First-principles data

Calculations on cubic Ni4LuGe (F-43m) with r2SCAN meta-GGA yield a D(E) averaged from about 0.2 eV below to about 0.2 eV above EF of 0.786 states/eV per atom, a free-carrier plasma energy averaged over all directions of 3.253 eV and a direction-averaged resistivity scaling figure of merit (ρ0λ) of 14.31 10⁻¹⁶ Ω m².
Calculations on HfZrAs2S2 (Imm2) with r2SCAN meta-GGA yield a D(E) averaged from about 0.2 eV below to about 0.2 eV above EF of 0.172 states/eV per atom.
Calculations on orthorhombic GaAu2Y2 (Cmmm) with r2SCAN meta-GGA yield a D(E) averaged from about 0.2 eV below to about 0.2 eV above EF of 0.515 states/eV per atom.
With HSE12, we obtain for CuAl2-type NiTa2 a D(E) averaged from about 0.2 eV below to about 0.2 eV above EF of 0.644 states/eV per atom.
With r²SCAN+SOC, we obtain for tetragonal Sn3NiBa (I4mm) (biaxial ε∥ = -1%, (001) plane) a D(E) averaged from about 0.2 eV below to about 0.2 eV above EF of 0.339 states/eV per atom, a strain-induced change in total energy of 1.888 meV per atom and an average in-plane normal stress (+ tensile, − compressive) of -1.256 GPa.
With BEEF-vdW, we obtain for orthorhombic NiIr (Pmmn) a D(E) averaged from about 0.2 eV below to about 0.2 eV above EF of 1.344 states/eV per atom and a mean magnitude of the group velocity on the Fermi surface of 2.648 10⁵ m/s.
With r2SCAN meta-GGA, we obtain for orthorhombic NbTa2VC4 (Cmmm) a D(E) averaged from about 0.2 eV below to about 0.2 eV above EF of 0.380 states/eV per atom.
With r2SCAN meta-GGA, we obtain for orthorhombic ZrHfN (Pmn21) a D(E) averaged from about 0.2 eV below to about 0.2 eV above EF of 0.413 states/eV per atom, a free-carrier plasma energy averaged over all directions of 3.867 eV and a direction-averaged resistivity scaling figure of merit (ρ0λ) of 15.44 10⁻¹⁶ Ω m².
Calculations on PtCoO2 (R-3m) with GGA-PBEsol yield a D(E) averaged from about 0.2 eV below to about 0.2 eV above EF of 0.199 states/eV per atom, a mean magnitude of the group velocity on the Fermi surface of 5.793 10⁵ m/s, an arithmetic mean of the Voigt and Reuss shear moduli of 109.2 GPa, an aggregate Young's modulus Y (VRH) of 288.7 GPa, a stiffness matrix element C11 of 384.6 GPa and a stiffness matrix element C12 of 173.4 GPa.
Calculations on tetragonal Zn2NiSi (I4/mmm) with HSE06 hybrid DFT yield a D(E) averaged from about 0.2 eV below to about 0.2 eV above EF of 0.330 states/eV per atom, a mean magnitude of the group velocity on the Fermi surface of 8.094 10⁵ m/s, an arithmetic mean of the Voigt and Reuss shear moduli of 36.05 GPa, an aggregate Young's modulus Y (VRH) of 98.75 GPa, a stiffness matrix element C11 of 186.8 GPa and a stiffness matrix element C12 of 111.8 GPa.
Calculations on tetragonal ordered Hf0.5Ti1.5Zn (P4mm) (at the lattice parameters of HfTi3Cu2) with r²SCAN+SOC yield a D(E) averaged from about 0.2 eV below to about 0.2 eV above EF of 0.850 states/eV per atom.
With AM05, we obtain for IrRh5Ni3 (P31m) (on the lattice of Co5IrNi3) a D(E) averaged from about 0.2 eV below to about 0.2 eV above EF of 1.252 states/eV per atom.
With r2SCAN meta-GGA, we obtain for trigonal In2Se (P-3m1) ((11-20) biaxial strain, ε∥ = -1.5%, ε⊥ = 0) a D(E) averaged from about 0.2 eV below to about 0.2 eV above EF of 0.293 states/eV per atom, a mean magnitude of the group velocity on the Fermi surface of 8.653 10⁵ m/s, a strain-induced change in total energy of 3.053 meV per atom and an average in-plane normal stress (+ tensile, − compressive) of -1.260 GPa.
With optB86b-vdW, we obtain for SrZnSi (P63/mmc) (on the lattice of BaZnSi) a D(E) averaged from about 0.2 eV below to about 0.2 eV above EF of 0.303 states/eV per atom.
With r2SCAN meta-GGA, we obtain for tetragonal W2B (I4/mcm) (uniaxial strain ε = +1.5% along [100]) a D(E) averaged from about 0.2 eV below to about 0.2 eV above EF of 0.543 states/eV per atom, a strain-induced change in total energy of 3.795 meV per atom and an applied uniaxial stress (σ > 0 for tension) of 6.484 GPa.
Calculations on WCu4Al3 (P4/mmm) with DFT-LDA yield a D(E) averaged from about 0.2 eV below to about 0.2 eV above EF of 0.277 states/eV per atom.
Calculations on CSi7 (R3) with vdW-DF-cx yield a D(E) averaged from about 0.2 eV below to about 0.2 eV above EF of 0.124 states/eV per atom.
Calculations on CaPdCu (Imma) with optB88-vdW yield a D(E) averaged from about 0.2 eV below to about 0.2 eV above EF of 0.315 states/eV per atom.
Calculations on Ti2MoSb (P4/mmm) with r2SCAN meta-GGA yield a D(E) averaged from about 0.2 eV below to about 0.2 eV above EF of 0.731 states/eV per atom, a mean magnitude of the group velocity on the Fermi surface of 3.465 10⁵ m/s, a free-carrier plasma energy averaged over all directions of 4.219 eV, an ab-plane unscreened plasma frequency of 3.854 eV, a Drude plasma frequency for light polarized along c of 4.868 eV and a direction-averaged resistivity scaling figure of merit (ρ0λ) of 12.50 10⁻¹⁶ Ω m².
Calculations on orthorhombic Zn4TiTa (Pmmm) (at the lattice parameters of ZrTiZn4) with HSE03 yield a D(E) averaged from about 0.2 eV below to about 0.2 eV above EF of 0.431 states/eV per atom.
With DFT-LDA, we obtain for orthorhombic SnMo5 (Cmmm) (at the lattice parameters of Ta5Sn) a D(E) averaged from about 0.2 eV below to about 0.2 eV above EF of 1.118 states/eV per atom.
Calculations on rhombohedral Cu2MgBa (R3m) with HSE06 hybrid DFT yield a D(E) averaged from about 0.2 eV below to about 0.2 eV above EF of 0.500 states/eV per atom, a mean magnitude of the group velocity on the Fermi surface of 5.496 10⁵ m/s, an arithmetic mean of the Voigt and Reuss shear moduli of 11.85 GPa, an aggregate Young's modulus Y (VRH) of 31.65 GPa, a stiffness matrix element C11 of 61.17 GPa and a stiffness matrix element C12 of 28.02 GPa.
Calculations on orthorhombic IrMo5 (Cmmm) with GGA-PBEsol yield a D(E) averaged from about 0.2 eV below to about 0.2 eV above EF of 1.134 states/eV per atom, an arithmetic mean of the Voigt and Reuss shear moduli of 99.22 GPa, an aggregate Young's modulus Y (VRH) of 267.0 GPa, a Poisson's ratio (Voigt–Reuss–Hill average) of 0.345, a longitudinal sound speed in the polycrystalline material of 5.859 km s⁻¹ and an aggregate shear-wave velocity VS of 2.847 km s⁻¹.
With HSE06 hybrid DFT, we obtain for orthorhombic VW2Si2Ge (Cmmm) (at the lattice parameters of Ti2VSi2Ge) a D(E) averaged from about 0.2 eV below to about 0.2 eV above EF of 0.498 states/eV per atom.
Calculations on orthorhombic CuNiBa2 (Amm2) (at the lattice parameters of Ba2PtCu) with DFT-LDA yield a D(E) averaged from about 0.2 eV below to about 0.2 eV above EF of 0.803 states/eV per atom and a mean magnitude of the group velocity on the Fermi surface of 3.321 10⁵ m/s.
Calculations on orthorhombic ZnPt2Rh (Cmmm) ((001) biaxial strain, ε∥ = -4.5%, ε⊥ = 0) with HSEsol yield a D(E) averaged from about 0.2 eV below to about 0.2 eV above EF of 0.494 states/eV per atom, a mean magnitude of the group velocity on the Fermi surface of 6.806 10⁵ m/s, a strain-induced change in total energy of 120.2 meV per atom and an average in-plane normal stress (+ tensile, − compressive) of -35.25 GPa.
With DFT-LDA, we obtain for hexagonal Ru2Ta (P-6m2) a D(E) averaged from about 0.2 eV below to about 0.2 eV above EF of 0.999 states/eV per atom.
Calculations on cubic SnAgLa2 (Fm-3m) with rev-vdW-DF2 yield a D(E) averaged from about 0.2 eV below to about 0.2 eV above EF of 0.885 states/eV per atom and a mean magnitude of the group velocity on the Fermi surface of 2.455 10⁵ m/s.
With DFT-LDA, we obtain for cubic WVNbTi (F-43m) a D(E) averaged from about 0.2 eV below to about 0.2 eV above EF of 1.567 states/eV per atom and a mean magnitude of the group velocity on the Fermi surface of 4.054 10⁵ m/s.
Calculations on tetragonal Cu8Ru (I4/mmm) (at 12 GPa) with WC yield a D(E) averaged from about 0.2 eV below to about 0.2 eV above EF of 0.642 states/eV per atom.
With GGA-PBEsol, we obtain for tetragonal Ga4V2Ca (I4/mmm) a D(E) averaged from about 0.2 eV below to about 0.2 eV above EF of 0.708 states/eV per atom, an arithmetic mean of the Voigt and Reuss shear moduli of 76.53 GPa, an aggregate Young's modulus Y (VRH) of 186.9 GPa, a stiffness matrix element C11 of 186.8 GPa, a stiffness matrix element C12 of 87.26 GPa and a stiffness matrix element C13 of 62.74 GPa.
Calculations on orthorhombic Ir5Ta (Cmmm) ((001) biaxial strain, ε∥ = +1.5%, ε⊥ = 0) with r²SCAN+rVV10+SOC yield a D(E) averaged from about 0.2 eV below to about 0.2 eV above EF of 0.581 states/eV per atom, a strain-induced change in total energy of 16.10 meV per atom and an average in-plane normal stress (+ tensile, − compressive) of 11.44 GPa.